[optB88-vdW] hcp Ir, (11-20) biaxial strain, ε = +1.2%: electronic density of states near the Fermi level (within about 0.2 eV) = 1.292 states/eV per atom, avg. Fermi velocity v_F = 5.012 10⁵ m/s, strain energy per atom = 8.019 meV/atom, half-trace of the in-plane stress tensor (compression negative) = 6.927 GPa
[r2SCAN meta-GGA] Sc3YC2Te2 [P3m1, no. 156] (remark: doubtful): phonon contribution to the c-axis resistivity at 300 K = 233.6 micro-ohm cm
[DFT-LDA] SnZnS3 [R-3, no. 148]: orientationally averaged effective hole mass (harmonic average) = 0.489 m_0
[WC] Y3GeTe2 [P-3m1, no. 164]: volume per atom = 27.3 Å^3/atom
[DFT (PBEsol)] SnCdO3 [R3c, no. 161]: stiffness matrix element C33 = 197.4 GPa, stiffness matrix element C44 = 72.13 GPa, Γ-point frequency of the computational cell's topmost phonon branch = 676.1 cm-1, VRH Poisson's ratio = 0.308, polycrystalline longitudinal sound velocity = 5.900 km/s, speed of sound (shear waves, polycrystal) = 3.107 km/s; vs measured: SnCdO3 (perovskite structure, Pnma): longitudinal speed of sound 6.33 km/s (polycrystal), transverse speed of sound 3.38 km/s (polycrystal)
[r2SCAN meta-GGA] Mg4Ta2O9 [P63/m]: frequency of the lowest Γ-point optical mode (negative values denote imaginary frequencies) = -149.0 cm-1, ⟨ε_∞⟩ = 3.495, n_avg (long-wavelength limit, mean over directions) = 1.870, Δn (n_e − n_o) = -0.117
[r²SCAN+SOC] Pb4GeSn3 [Amm2, no. 38], (010) biaxial strain, ε = -1.6%: volume per atom = 36.2 Å^3/atom
[MACE-MPA-0 (machine-learned potential)] Ta2CSn [R-3m, no. 166]: frequency of the lowest Γ-point optical mode (negative values denote imaginary frequencies) = 64.92 cm-1
[SevenNet-l3i5 (machine-learned potential)] Na2CuGaF6 [C2/m]: frequency of the lowest Γ-point optical mode (negative values denote imaginary frequencies) = 15.56 cm-1
[HSE06 hybrid DFT] TlIrZrMg [F-43m, no. 216]: bulk modulus K = 141 GPa
[EAM (force field)] Au3AgTa4Zr4 [I4mm, no. 107] (remark: doubtful: it relaxed to a cell whose proportions differ from the given one's by over 8%): frequency of the lowest Γ-point optical mode (negative values denote imaginary frequencies) = 44.68 cm-1
[rev-vdW-DF2] Sn2SrN2 [R-3m, no. 166]: formation enthalpy = -0.36 eV atom⁻¹